First-principles data

crystal	case	theory	remark	result
Si(100)-2×1 fully covered by F-Si-Si-F dimers	one impact of a neutral 25 eV F atom, incident at 0° to the surface normal, trajectory 1.31 Å and 0.63 Å from two Si atoms at 2.5 Å and 3.9 Å below the top respectively, 0 K slab, depth zero at the host's highest atom and increasing inward	r2SCAN molecular dynamics	the slab is thin for this impact; one trajectory, not a mean	projectile depth at 542.8 fs 3.03 Å
β-Si₃N₄(0001) functionalized with 6.0 F/nm² and 6.0 NH/nm²	one impact of a neutral 50 eV Ar atom, polar angle 0°, aim 0.1 Å from highest Si, trajectory clearing F at 1.1 Å above the top by 0.93 Å and Si at 0.1 Å below the top by 0.10 Å, T_slab = 0 K, depth origin at the host's highest atom, positive downward	r2SCAN molecular dynamics	one trajectory, not a mean	projectile depth at 0.8 fs -4.24 Å; projectile depth at 5 fs -3.59 Å; projectile depth at 9.2 fs -2.94 Å; projectile depth at 13.6 fs -2.30 Å; projectile depth at 18.7 fs -1.68 Å; projectile depth at 25 fs -1.13 Å